* La2AsO4(N3) [P-1]: r2SCAN, of the electrons alone, at long wavelengths birefringence Δn 0.183, index of refraction 1.880